[r2SCAN+rVV10] t-Hf0.5Zr0.5O2 (001) slab in vacuum (P42/nmc, 6 cation layers), (hkl) in the 3.6 × 3.6 × 5.2 Å cell setting, Hf/Zr ordered in alternate planes, 2×1 in-plane supercell, no adsorbates (remark: not checked against measurements): E(parent bulk) − E(monoclinic P21/c bulk) = 94.5 meV per cation
[r2SCAN+rVV10//rev-vdW-DF2] reaction Ru(Me-amd)2(CO)2* → Ru(Me-amd)2(CO)* + CO* on Ru(0001) precovered with 12.6 Si per nm², 1.59 nm² cell, Me-amd: N,N'-dimethylacetamidinate (remark: the same calculation in rev-vdW-DF2 missed its lab check on clean surfaces' barriers; the layer has a lower arrangement that the search missed; the surface itself rearranges; the layer rearranges into a lower form than its reference; the search may have missed a lower arrangement of the layer; DFT didn't follow the whole path; it binds differently on the clean surface): ΔETS relative to the clean surface (gas-phase reference for both) = 3.02 eV
[RPBE//r2SCAN+rVV10] Si(110) with a single fluorine atom chemisorbed on each first-layer silicon atom, etch step (*Si)SiF3 + *Si-F → *Si-*Si + SiF4(g) (SiF4 leaving, with a neighbour's F; once the site has reacted with 2 F2), A_cell = 1.25 nm² (remark: not checked against measurements; may include the relief of strain in an etched pit): reaction energy (to the adsorbed products, before desorption) = -2.16 eV
[a mean-field microkinetic model on rev-vdW-DF2 (worse than guessing on published processes)] RuAl film grown by thermal ALD from successive RuO4, Al(CH3)2Cl and H2 exposures, in that order, on Al-terminated RuAl(100), doses: 10 Pa for 2 s then 100 Pa for 10 s then 100 Pa for 10 s, with 5 s purges (remark: this model missed its lab check; saturation is unsure, as dense layers rebuild the surface; no growth of RuAl, with solid Al2O3 favoured; that may be false, as this functional puts deposition too far uphill; not yet steady): net Al growth per cycle at 300 °C = -0.015 atoms/nm², net Ru growth per cycle at 300 °C = 0.00 atoms/nm², net Al growth per cycle at 400 °C = 0.00 atoms/nm², net Ru growth per cycle at 400 °C = 0.0087 atoms/nm²
[r²SCAN] AlN (P6_3mc, #186), B substituting for Al at the I1 intrinsic stacking fault on (0001), q = 0: boron Bader net charge at the nearest site to the fault plane = 2.17 e, d_min(B–X) at the site nearest the fault plane, X = any neighboring atom = 1.679 Å, QTAIM charge of B at a site remote from the fault = 2.18 e, nearest-neighbor distance of B far from the fault = 1.653 Å, relaxation volume far from the fault = -10.0 Å³
[r²SCAN] unsaturated bond on a Ge atom bonded to three other Ge atoms, close to the interface of GeO2 on Ge(001), 0.9 Å into the Ge from interface 1, total charge 0, reaction: Ge• + HF → Ge-F + H (remark: one path at one site in one model; may include a change elsewhere in the stack; not checked against measurements): relative energy of the initial state (zero: separated neutral dangling bond and HF gas molecule) = -0.32 eV, ΔE(∞), reactants and products each at infinite separation = 1.58 eV
[r2SCAN with semicore states] amorphous In-Ga-Zn oxide (In:Ga:Zn = 3:2:1), Zn atom (bonded to 4 O at 2.03 to 2.11 Å), defect-free, quenched sample 2 (remark: such values missed their lab check; a learned potential made the glass): ⁶⁷Zn C_Q = 15.6 MHz
[r²SCAN] amorphous In-Ga-Zn-O (In:Ga:Zn = 2:2:1), O atom (bonded to 1 In and 2 Ga at 1.85 to 2.05 Å), undefected host, quenched structure no. 8 (remark: such values missed their lab check; a learned potential made the glass): electric quadrupole coupling constant C_Q of the O-17 nucleus = 4.72 MHz, asymmetry ηQ of the quadrupole coupling tensor = 0.23
[rev-vdW-DF2//r2SCAN+rVV10] Al(111) + 0.9 Br nm⁻² (terrace), etch step *AlBr + *Br → AlBr2(g) (the Al is an adatom, and takes Br from the terrace), 1.10 nm² slab cell (remark: not checked against measurements; the open-shell product is less sure; the saddle may be that of another motion): effective barrier including desorption, defined as the largest rise from any state to a later state = 2.24 eV
[r2SCAN with half a core hole] amorphous In-Ga-Zn oxide (In:Ga:Zn = 1:3:6), O atom (neighbours Ga at 1.85 Å (which has 4 O), Ga at 1.96 Å (4 O), Zn at 2.05 Å (4 O), Zn at 2.13 Å (5 O)), defect-free, quenched sample 1, 1 eV broadening, energy scale calibrated to ZnO's measured peak (remark: such values missed their lab check; a learned potential made the glass): rising-edge energy at 0.25 Mb in the O K-edge absorption spectrum = 533.06 eV, absorption-weighted mean photon energy ⟨E⟩ at the O K edge from 528 to 548 eV = 539.02 eV, E_peak (O K-edge XAS, peak 1 of 2) = 536.0 eV, energy of the 2nd of 2 peaks in the O K-edge XANES = 538.3 eV
[transition-state theory on rev-vdW-DF2//r2SCAN+rVV10] bare Mo(110) surface, reaction Hf(NMe2)4 → Hf(NMe2)3* + NMe2* (Hf(NMe2)4 = tetrakis(dimethylamido)hafnium) at a full inhibitor layer of (dimethylamino)trimethylsilane (bound by SiMe3(NMe2) → SiC5H14N* + ½ H2; 2.0 per nm²), 1.54 nm² supercell, gas pressure 10 Pa (remark: not checked against measurements; the inhibitors move aside, over an unknown barrier; the product can fall back, so it assumes a further step that takes 1 s; with estimated vibrations): log10 of the site-normalized net reaction rate in s⁻¹ at 150 °C, with competing channels neglected = -26.6, log10 of the site-normalized net reaction rate in s⁻¹ at 250 °C, with competing channels neglected = -25.2, log10 of the site-normalized net reaction rate in s⁻¹ at 350 °C, with competing channels neglected = -24.2
[HSE06] sinoite (Si2N2O), O antisite on the N site neighboring a N-site vacancy, charge +1, spin 1/2, about C1 symmetry, nucleus: Si with 1 O at 1.62 Å and 2 N at 1.71 to 1.73 Å, 3.31 Å from the atom with the most spin (remark: this charge is never the stable one; the isotropic part lacks core polarization): smallest-magnitude principal value of the ²⁹Si hyperfine tensor = -220 MHz, intermediate-magnitude principal value of the ²⁹Si hyperfine tensor = -222 MHz, largest-magnitude principal value of the ²⁹Si hyperfine tensor = -277 MHz
[r2SCAN+rVV10] α-cristobalite SiO2(101) with 4.9 Q³ silanols/nm², W atom (in F4HOW; bonded to O and 4 F, and to O of the surface) of the adsorbed product of the step O-WF5* + H2O → O-WF4(OH)* + HF (earlier: WF6 binds at O-H and loses F as HF), adsorbed at an areal density of 0.61/nm² (remark: the product may have lower forms): tungsten–oxygen bond length = 1.81 Å, shortest W–F bond = 1.84 Å, W-F bond length (max) = 1.92 Å, W–O(surf) bond length = 1.85 Å, height relative to the topmost heavy atom of the surface before adsorption = 1.8 Å
[HSE06 + transition-state theory with r2SCAN prefactors] an O vacancy in amorphous Ga-Zn oxide (Ga:Zn = 1:5), 150-atom sample no. 5 (remark: a learned potential made the glass; not checked against measurements): common logarithm of the defect's diffusion coefficient in cm² s⁻¹, charge state +2, 100 °C = -21.4, common logarithm of the defect's diffusion coefficient in cm² s⁻¹, charge state +2, 200 °C = -17.1, common logarithm of the defect's diffusion coefficient in cm² s⁻¹, charge state +2, 300 °C = -14.4, common logarithm of the defect's diffusion coefficient in cm² s⁻¹, charge state +2, 400 °C = -12.5
[r2SCAN+rVV10//rev-vdW-DF2] CH3OH* ⟶ CH2OH* + H* dissociation on the mixed Ru/Si-terminated (110) facet of RuSi (CsCl type) (remark: not checked against measurements): reaction energy relative to isolated adsorbed species, without coadsorbate interactions = 0.56 eV
[r2SCAN+rVV10 with HSE06 band edges + a hydrogenic model with r2SCAN's band mass] zinc-blende InP (F-43m), interstitial K (remark: a lower state may be missing): (0/1+) thermodynamic transition level above the valence band edge = 1.41 eV, (0/1+) thermodynamic transition level below the conduction band edge = 0.01 eV